Simulation summary

When SiCl4 adsorbed on Si(100)-(2×1), with one H on each dimer atom (coverage 0.85 per nm², intact) is calculated with RPBE-D3//r2SCAN+rVV10 (remark: not checked against measurements), the Ead (negative values indicate attraction to the surface) is -0.29 eV.